| Formula | Case | Functional | Remark | Cl···Mg distance in the product between the atoms meant to bond [Å] |
|---|---|---|---|---|
| MgF2(110) | ligand transfer F* + AlCl3 → Cl* + AlFCl2, which hands Cl to a top Mg atom (originally bonded to 5 F), 1.58 nm² cell | r²SCAN+rVV10 | the ligand ends on another atom | 3.78 |